Simulation summary

crystal, symmetry, method, result
PdC6N4H8Cl2, No. 2, r²SCAN+rVV10, elastic constant (C11) 15.3 GPa; elastic constant (C12) 8.0 GPa; elastic constant (C13) 9.0 GPa; elastic constant (C22) 26.3 GPa; elastic constant (C23) 13.6 GPa; elastic constant (C33) 26.3 GPa
Sc5NiZn4, No. 123, DFT-r2SCAN, colour CIELAB (L*) 72; colour CIELAB (a*) 1; colour CIELAB (b*) 0.00; colour CIELAB (C*) 1
RaMg(CO3)2, R-3m, DFT-r2SCAN, distance to the next valence band 0.14 eV
HfVSi, No. 62, DFT-r2SCAN, quadrupole coupling size (V) 2.93 MHz; highest NQR line (V) 0.595 MHz; field gradient Vzz (Si) -0.99 ×10²¹ V/m²; field gradient's asymmetry (Si) 0.44